Calculated properties

Bi2SbNi3O9 in C2/m; r²SCAN; largest spin moment on one atom 1.560 μB
K2VSi3O9 in R3; PBE+U; largest spin moment on one atom 1.010 μB
intermetallic Lu2CoAl3 in P63/mmc; GGA-PBE; largest spin moment on one atom 0.000 μB
potassium manganese fluoride KMn4F13 in I-4; PBE+U; largest spin moment on one atom 3.870 μB
strontium manganese phosphide Sr2Mn3P4 in Ibam; GGA-PBE; largest spin moment on one atom 1.780 μB
NiO8Cl2, two-dimensional crystal, strained +0.5% along both in-plane axes; RPBE+U; largest spin moment on one atom 1.841 μB
manganese telluride MnTe in P63/mmc, +0.75% shear, axes [0001] and [1-100]; rSCAN; largest spin moment on one atom 4.014 μB [experimental value: unstrained MnTe (NiAs type, P63/mmc): ordered moment 5 μB (for Mn)]
cobalt chloride CoCl2 in C2/m, lattice parameters set to MnCl2 values; r2SCAN0; largest spin moment on one atom 2.743 μB [experimental value: unstrained CoCl2 (rhombohedral, R-3m): ordered moment 3.1 μB (for Co, neutron diffraction)]